First-principles data

r2SCAN run on Ca6SrBa12 (space group R-3, rhombohedral) finished: nearest-neighbour Ba–Ca distance = 4.17 Å, nearest-neighbour Ba–Sr distance = 4.39 Å
r2SCAN+rVV10 run on SnCd2Cs2Te4 (space group C2/m, monoclinic) finished: nearest-neighbour Cd–Te distance = 2.76 Å, nearest-neighbour Sn–Te distance = 3.22 Å, nearest-neighbour Cs–Te distance = 3.86 Å
r2SCAN run on Al2Zn2Ag (space group R-3m, rhombohedral) finished: nearest-neighbour Zn–Al distance = 2.71 Å, nearest-neighbour Ag–Zn distance = 2.75 Å
r2SCAN+rVV10 run on ZnGdFrTe3 (space group Cmcm, orthorhombic) finished: nearest-neighbour Zn–Te distance = 2.64 Å, nearest-neighbour Gd–Te distance = 3.08 Å, nearest-neighbour Fr–Te distance = 3.88 Å
r2SCAN run on EuBiO2(NO3) (space group Cm) finished: nearest-neighbour N–O distance = 1.26 Å, nearest-neighbour Bi–O distance = 2.20 Å, nearest-neighbour Eu–O distance = 2.42 Å
r2SCAN+rVV10 run on C15H8Cl4N2O (space group P-1, triclinic) finished: nearest-neighbour H–N distance = 1.05 Å, nearest-neighbour C–H distance = 1.08 Å, nearest-neighbour C–O distance = 1.24 Å, nearest-neighbour C–N distance = 1.30 Å, C–C nearest-neighbor distance = 1.38 Å, nearest-neighbour C–Cl distance = 1.72 Å
r2SCAN run on AlCu5 (space group Cmmm, orthorhombic) finished: Cu–Cu nearest-neighbor distance = 2.53 Å, nearest-neighbour Cu–Al distance = 2.56 Å
r2SCAN+rVV10 run on Cu2CsSbCl6 (space group R-3, rhombohedral) finished: nearest-neighbour Cu–Cl distance = 2.22 Å, nearest-neighbour Sb–Cl distance = 2.67 Å, nearest-neighbour Cs–Cl distance = 3.41 Å
r2SCAN+U+rVV10 run on CoC2O4·2H2O (space group C2/c) finished: nearest-neighbour H–O distance = 0.98 Å, nearest-neighbour C–O distance = 1.25 Å, nearest-neighbour Co–O distance = 2.08 Å
r2SCAN run on CuPdSr2P2 (space group P-6m2, hexagonal) finished: nearest-neighbour Cu–P distance = 2.38 Å, nearest-neighbour Pd–P distance = 2.38 Å, nearest-neighbour Sr–Cu distance = 3.23 Å
r2SCAN run on Al2ZnPdLa (space group Imm2, orthorhombic) finished: nearest-neighbour Pd–Al distance = 2.47 Å, nearest-neighbour Pd–Zn distance = 2.59 Å, nearest-neighbour La–Al distance = 3.28 Å
r2SCAN run on La3Pt2Ga3 (space group P-62m) finished: Ga–Ga nearest-neighbor distance = 2.89 Å, nearest-neighbour Pt–Ga distance = 2.99 Å, nearest-neighbour La–Pt distance = 3.02 Å
r2SCAN run on Ba3In (space group P63/mmc) finished: nearest-neighbour Ba–In distance = 3.76 Å
r2SCAN+rVV10 run on C8H9F8N4NiSb (space group P4/nmm, tetragonal) finished: nearest-neighbour C–H distance = 1.08 Å, nearest-neighbour H–F distance = 1.13 Å, nearest-neighbour C–N distance = 1.34 Å, nearest-neighbour Sb–F distance = 1.88 Å, nearest-neighbour Ni–F distance = 2.06 Å
r2SCAN run on fluoralforsite (Ba5P3O12F) finished: nearest-neighbour P–O distance = 1.55 Å, nearest-neighbour Ba–F distance = 2.55 Å, nearest-neighbour Ba–O distance = 2.66 Å
r2SCAN run on Sn2InPd7 (space group I4/mmm, tetragonal) finished: nearest-neighbour Pd–Sn distance = 2.66 Å, nearest-neighbour Pd–In distance = 2.82 Å, Pd–Pd nearest-neighbor distance = 2.82 Å
r2SCAN+rVV10 run on Mg2TlLiCl6 (space group C2/c, monoclinic) finished: nearest-neighbour Mg–Cl distance = 2.31 Å, nearest-neighbour Li–Cl distance = 2.32 Å, nearest-neighbour Tl–Cl distance = 3.10 Å
r2SCAN run on Sc4Y3Se8 (space group C2/m, monoclinic) finished: nearest-neighbour Sc–Se distance = 2.74 Å, nearest-neighbour Y–Se distance = 2.79 Å
r2SCAN run on ordered Zr0.5Ti1.5Mn (space group P4/mmm, tetragonal) finished: nearest-neighbour Ti–Mn distance = 2.54 Å, Zr–Zr nearest-neighbor distance = 3.02 Å
r2SCAN run on Nb2AuGa (space group P4/mmm) finished: nearest-neighbour Au–Ga distance = 2.80 Å, Nb–Nb nearest-neighbor distance = 2.80 Å
r2SCAN run on PuK4O6 (space group R-3c, rhombohedral) finished: nearest-neighbour Pu–O distance = 1.97 Å, nearest-neighbour K–O distance = 2.66 Å
r2SCAN run on FeWGe (space group F-43m, cubic) finished: nearest-neighbour Fe–Ge distance = 2.42 Å, nearest-neighbour W–Fe distance = 2.42 Å
r2SCAN+rVV10 run on Bi4Mg2ThBa2 (space group C2/m, monoclinic) finished: nearest-neighbour Mg–Bi distance = 2.89 Å, nearest-neighbour Th–Bi distance = 3.24 Å, nearest-neighbour Ba–Bi distance = 3.64 Å
r2SCAN+rVV10 run on SrCdAsI (space group R-3m) finished: nearest-neighbour Cd–As distance = 2.74 Å, nearest-neighbour Sr–As distance = 3.19 Å, nearest-neighbour Sr–I distance = 3.24 Å
r2SCAN run on AlGe (space group P-1, triclinic) finished: nearest-neighbour Al–Ge distance = 2.49 Å
r2SCAN+rVV10 run on CsBaZnBr5 (space group C2/c) finished: nearest-neighbour Zn–Br distance = 2.41 Å, nearest-neighbour Ba–Br distance = 3.05 Å, nearest-neighbour Cs–Br distance = 3.41 Å
r2SCAN run on ordered Rb0.5Li0.5DyO2 (space group Cmcm, orthorhombic) finished: nearest-neighbour Li–O distance = 1.92 Å, nearest-neighbour Dy–O distance = 2.24 Å, nearest-neighbour Rb–O distance = 2.91 Å
r2SCAN run on AlPt4Mn3 (space group I4/mmm, tetragonal) finished: nearest-neighbour Mn–Pt distance = 2.66 Å, nearest-neighbour Pt–Al distance = 2.66 Å
r2SCAN+rVV10 run on PaS2Br2 (space group C2/m, monoclinic) finished: S–S nearest-neighbor distance = 2.07 Å, nearest-neighbour Pa–S distance = 2.77 Å, nearest-neighbour Pa–Br distance = 2.90 Å
r2SCAN run on AuAgPdLa (space group R3m, rhombohedral) finished: nearest-neighbour Pd–Ag distance = 2.73 Å, nearest-neighbour Ag–Au distance = 2.83 Å, nearest-neighbour La–Pd distance = 3.04 Å
r2SCAN+U run on SnCr2TeO8 (space group Cmmm, orthorhombic) finished: nearest-neighbour Te–O distance = 1.92 Å, nearest-neighbour Cr–O distance = 1.96 Å, nearest-neighbour Sn–O distance = 2.00 Å
r2SCAN run on Co6FeTi (space group P4/mmm, tetragonal) finished: Co–Co nearest-neighbor distance = 2.47 Å, nearest-neighbour Fe–Co distance = 2.50 Å, nearest-neighbour Ti–Co distance = 2.53 Å